DFT results

1. pyridine adsorbed on Si(100)-(2×1), with one NH2 and one H on each dimer, and every NH2 on the same side of the row, non-dissociative adsorption, θ = 0.85 nm⁻²: HSE06-D3//r2SCAN+rVV10 (remark: not checked against measurements) E_ad (negative values indicate attraction to the surface) -0.58 eV
2. BiMe3 adsorbed on α-cristobalite SiO2(101) with 4.9 single silanols per nm², non-dissociative adsorption, θ = 0.61 nm⁻²: ωB97M-V//r2SCAN+rVV10 (remark: the same calculation in r2SCAN+rVV10 missed its lab check) E_ad (negative values indicate attraction to the surface) -0.49 eV
3. C2H5 adsorbed on hydroxylated α-Al2O3(0001) with 15.3 × 10¹⁴ bridging OH per cm², non-dissociative adsorption, θ = 0.73 nm⁻²: RPBE-D3//r2SCAN+rVV10 (remark: not checked against measurements) E_ad (negative values indicate attraction to the surface) -0.34 eV
4. NH2 adsorbate on a hydroxylated monoclinic HfO2(001) surface with a bridging OH coverage of 7.6 per nm², non-dissociative adsorption, θ = 0.95 nm⁻²: RPBE-D3//r2SCAN+rVV10 (remark: not checked against measurements) E_ad (negative values indicate attraction to the surface) -0.87 eV